Computed values

Q: What does DFT-r2SCAN give for interstitial H in amorphous InGaZnO4 (168-atom sample no. 6, Fermi level at the conduction band minimum, against ½H2) (remark: a learned potential made the glass; not checked against measurements)?
A: The E_form (q = +1, most stable site) is -1.19 eV, the defect formation energy at the lowest-energy site (q = -1, only the hydride counted for q = -1) is 1.00 eV and the most-stable-site formation energy (charge -1, OH plus two adjacent trapped electrons) is 0.82 eV.